DFT results

LAK run on Sr2CaMgZn2N4 (Amm2) (remark: doubtful: it includes the strain energy of another functional's geometry) finished: alloy formation enthalpy from the I4mm parent compounds SrCaZnN2 and SrMgZnN2 = 4.324 meV/atom